Simulation summary

Task: estimate the r2SCAN result for Zn2SSe (P3m1) (+1.5% uniaxial strain along [11-20]).
Answer: CBM effective mass 0.16 m_0

Experiment gives Si3N4 (amorphous) an electron mass of 0.5 m_e (film, approximate value).
Task: estimate the PBE result for β-silicon nitride (+1.5% isotropic strain within the (0001) plane).
Answer: CBM effective mass 0.74 m_0